| Crystal | Space group | Case | Theory | Remark | Result |
|---|---|---|---|---|---|
| CaCu₆Ga₂ | P4/mmm, tetragonal | - | LAK | - | DOS within ~0.2 eV of EF 0.336 states/eV per atom |
| KIrAu3C6N6 | P312 | - | HSE06 | - | theoretical band gap 0.0 eV |
| YLu2NbO7 | Cmcm | - | PBEsol | doubtful | conduction-band effective mass 2.27 m₀ |
| Ga3In4As4Sb3 | R3m | at 6 GPa | PBEsol | - | atomic volume 26 Å3/atom |